## clean Si(100)-p(2×2) surface with asymmetric dimers, surface Si atom (bonded to 3 Si, and to N of the adsorbate; 0.4 Å below the adsorbate-free surface's top heavy atom; one of 2 alike) beside intact adsorbed SiH(NMe2)3, surface coverage 0.85 nm⁻²
r2SCAN+rVV10 results
remark: at best metastable, as a reacted form is lower
shortest Si-Si bond distance: 2.35 angstrom
largest bonded Si–Si distance: 2.40 angstrom
bond length between surface Si and adsorbate N: 2.00 angstrom

## adsorbed layer of Cl atoms on Ni(111), in-plane cell area 0.85 nm²
RPBE//rev-vdW-DF2 results
remark: not checked against measurements; lies above a mixture of thinner and denser layers in rev-vdW-DF2
average formation energy per adsorbed species at 11.8 per square nanometre, relative to Cl2 in the gas phase: -0.70 eV

## wz-Al0.75Sc0.25N with Zr and compensating vacancies on 12.5% and 4.17% of the cation lattice sites, respectively, no applied stress, one quasirandom Al28Sc12Zr6N48 supercell, lowest-energy route found for polarity inversion of 48 f.u., path unconstrained
r2SCAN+rVV10 results
VTS per cation: 23.17 Å^3
(c/a)_TS: 1.386
computed energy gap (at the transition state): 2.34 eV

## amorphous 3:1:1 indium-gallium-zinc oxide, O atom (bonded to 1 In, 1 Ga and 1 Zn; 2.85 Å from the defect) at an O vacancy holding two H (charge +2; as one H on metal and a hydroxyl; the missing O was bonded to 1 In and 3 Zn; nearest metals In at 2.0 Å, Zn at 2.1 Å, Zn at 2.3 Å, Zn at 2.8 Å and Zn at 3.1 Å)
r²SCAN results
remark: such values missed their lab check; a learned potential made the glass
oxygen-17 quadrupolar coupling C_Q: 4.19 MHz
quadrupole asymmetry parameter η: 0.76

## isolated Ru adatom on one Zn layer pseudomorphic with Cu(100)
transition-state theory on r2SCAN+rVV10 results
remark: not checked against measurements; the adatom is metastable, as it's lower once it enters or rearranges the surface; the adatom is partly embedded, or the surface buckles under it; functionals disagree on its spin; the added element's arrangement is assumed; the prefactor is assumed, and may be tenfold off
surface-diffusion hop rate per path, lowest-barrier direction, 25 °C: 130 s⁻¹
surface-diffusion hop rate per path, lowest-barrier direction, 100 °C: 23000 s⁻¹
surface-diffusion hop rate per path, lowest-barrier direction, 250 °C: 9.1e+06 s⁻¹
surface-diffusion hop rate per path, lowest-barrier direction, 400 °C: 2.6e+08 s⁻¹

## Br-substituted AlN(0001) (9.0 NH2 replaced per nm², top Al initially 75% NH2-capped and 25% NH3-capped), surface area of 1.00 nm² per cell
r2SCAN+rVV10 results
remark: a rebuilt layer, which a real surface needn't reach; the polar slab has an unscreened field
VBM of the upper half of the slab vs. vacuum: -7.51 eV
local LUMO energy in the slab's upper half (vacuum level as zero): -3.21 eV

## isolated system of one neutral carbon atom and one neutral lead atom, vs. Ecm, classical scattering on the repulsive part of V(r), lowest state found
scalar-relativistic ωB97M-V results
remark: not checked against measurements
diffusion cross section at 100 eV: 2.98 Å²
diffusion cross section at 300 eV: 1.76 Å²
diffusion cross section at 1000 eV: 0.883 Å²
diffusion cross section at 3000 eV: 0.409 Å²

## amorphous In-Zn oxide (In:Zn = 1:3), O atom (bonded to 1 In and 3 Zn; 3.50 Å from the defect) at an O vacancy (charge 0; the missing O was bonded to 1 In and 3 Zn; nearest metals Zn at 1.7 Å, In at 1.9 Å, Zn at 2.1 Å, Zn at 2.4 Å and Zn at 3.2 Å)
r²SCAN results
remark: such values missed their lab check; a learned potential made the glass; it may ionize in a larger cell
oxygen-17 quadrupolar coupling C_Q: 3.46 MHz
quadrupole asymmetry parameter η: 0.37

## gaseous XeF4, name: xenon tetrafluoride
ωB97X-D3(BJ) results
Xe Hirshfeld charge: 0.95 e
Hirshfeld charge on each F atom: -0.24 e

## gas-phase ion-pair formation e⁻ + Ga(EtCp)Me2 → GaMe2⁺ + EtCp⁻ + e⁻
B2GP-PLYP-D3(BJ)//ωB97X-D3(BJ) results
remark: not checked against measurements
0 K thermochemical limit for the reaction: 7.18 eV

## amorphous In-Ga-Zn oxide (In:Ga:Zn = 2:2:1), O atom (bonded to 1 In and 2 Ga; 3.20 Å from the defect) at interstitial H (charge +1; as a hydroxyl; nearest metals Ga at 2.3 Å, Ga at 2.5 Å, Ga at 2.6 Å, In at 2.7 Å and In at 3.5 Å)
r²SCAN results
remark: not checked against measurements; a learned potential made the glass; includes a lasting rearrangement of the glass; without the cell's charged background, about 0.2 eV higher per unit of positive charge; with the core hole its sign may differ
initial-state O 1s core-level binding energy shift relative to the O average in the defect-free film: -0.13 eV
defect-induced initial-state shift in the O 1s binding energy of the same atom: 0.16 eV

## gas-phase dissociative ionization e⁻ + GeH3(NHMe) → GeH2(NHMe)⁺ + H + 2 e⁻
PBE0-D3(BJ)//ωB97X-D3(BJ) results
remark: not checked against measurements
0 K thermochemical limit for the reaction: 9.89 eV